Simulation summary

- amorphous SiO2 with 4.1 OH groups/nm², intact adsorbed PhSH, surface coverage 0.69 nm⁻²: r2SCAN on r2SCAN+rVV10 geometries (remark: one small patch, and a learned potential made the glass; the surface is metastable, as it has a lower form) adsorbate-induced vacuum level shift relative to the adsorbate-free surface 0.07 eV